Computed values

formula, space group, system, theory, calculated maximum gap around the Fermi energy [eV], calculated energy separation between the highest filled and lowest empty states [eV]
CdZnSnO4, Pmma, "Ga substituting for Sn, 1 in 4", PBE, 0.754, 0.000